Computed values

* KBiSn₂O₆ (space group R3): r2SCAN volume 13.6 Å³/atom
* Mg₃Y₃PtCu₂ (space group P6̄2m), at 2 gigapascals: HSE06 density of states within about 0.2 eV of the Fermi level 0.750 states/eV per atom
* Fe3Pt2Ni (space group P3m1): PBEsol density of states within about 0.2 eV of the Fermi level 0.974 states/eV per atom, spin polarisation near the Fermi level -61.03 %, largest spin moment on one atom 2.843 μB
* Co7Ni2Cu (space group P3m1): MVS density of states within about 0.2 eV of the Fermi level 0.778 states/eV per atom, spin polarisation near the Fermi level -67.63 %, largest spin moment on one atom 1.885 μB
* Cs₂ZnSi (space group Cmcm): r2SCAN hole mass (harmonic mean over directions) 0.623 m_e
* Cd₃BeSeTe₃ (space group P3m1): HSE06 computed band gap 1.43 eV
* CdH₁₂TeO₉ (space group R3): DD-RSH-CAM computed smallest direct gap 7.695 eV
* FePt₄PdSb (space group P4/mmm): SevenNet-0 (machine-learned potential) shear modulus (Hill average) 50.82 GPa, Young's modulus (Hill average) 138.3 GPa, elastic constant C11 224.4 GPa, elastic constant C12 160.7 GPa, elastic constant C13 138.9 GPa, elastic constant C33 183.1 GPa
* barium titanium selenide (space group P4mm): AM05 formation energy -1.53 eV/atom
* Cs₄TaV₃N₈ (space group P4̄m2): MACE-MPA-0 (machine-learned potential) (remark: without LO-TO splitting) highest zone-center phonon frequency 994 cm-1
* C₅H₁₂Cl₂N₂Pd (space group P2₁2₁2₁), at 1.5 gigapascals: B3LYP computed band gap 4.05 eV
* Pd3Co4Ru (space group Cm): PET-OMat-S (machine-learned potential) shear modulus (Hill average) 76.05 GPa, Young's modulus (Hill average) 192.2 GPa, Poisson's ratio (Hill average) 0.263, longitudinal speed of sound in a polycrystal 4.764 km/s, transverse speed of sound in a polycrystal 2.700 km/s, elastic Debye temperature 379.6 K